| Formula | Symmetry | Method | Valence spin splitting [meV] | Valence spin splitting coefficient α [eV Å] | Conduction spin splitting [meV] | Conduction spin splitting coefficient α [eV Å] |
|---|---|---|---|---|---|---|
| C16H24N6O6S2 | No. 2 | r2SCAN + SOC | 0.00 | 0.00 | 0.00 | 0.00 |
| TlHgBr3 | P21/m | r2SCAN + SOC | 0.00 | 0.00 | 0.00 | 0.00 |
| CsBaZnBr5 | C2/c | r2SCAN + SOC | 0.00 | 0.00 | 0.00 | 0.00 |
| Rb2Y2TiSe6 | No. 12 | r2SCAN + SOC | 0.00 | 0.00 | 0.00 | 0.00 |